DFT results

We ran DFT (PBEsol) on a Pd-for-Ga substitution in wurtzite GaN (neutral, 3 unpaired electrons) and found that its Pd-N bond length (4 nearest N atoms) is 2.08 Å and its Pd–N stretching force constant for the 4 nearest N neighbors is 6.4 eV/Å².